| formula | symmetry | system | method | remark | smallest-magnitude principal component of A(⁸⁹Y) [MHz] | intermediate-magnitude principal component of A(⁸⁹Y) [MHz] | ⁸⁹Y principal hyperfine coupling constant (largest in magnitude) [MHz] |
|---|---|---|---|---|---|---|---|
| cubic Y2O3 | Ia-3 | Mn on Y's site, charge +1, spin 3/2, on the Y site with 6 O at a mean 2.28 Å, about S6 symmetry, nucleus: Y with 6 O at 2.24 to 2.37 Å, 3.44 Å from the atom with the most spin, mean of 6 alike | HSE | hardly checked against measurements for such a metal; the isotropic part lacks core polarization | -1.66 | -1.87 | -2.49 |